| compound | case | functional | remark | product-state length of the newly formed Si–N bond [Å] |
|---|---|---|---|---|
| amorphous Si3N4, surface groups: 4.3 NH2/nm² + 4.3 NH/nm² | reaction N-H* + SiMe2(C2H4CF3)(NMe2) → N-SiMe2(C2H4CF3)* + HNMe2 (SiMe2(C2H4CF3)(NMe2) = (dimethylamino)dimethyl(3,3,3-trifluoropropyl)silane), 1.16 nm² cell | r²SCAN+rVV10 | its edge-sharing tetrahedra may be unusually reactive; one patch of a glass that a learned potential made; the slab has a lower form | 1.73 |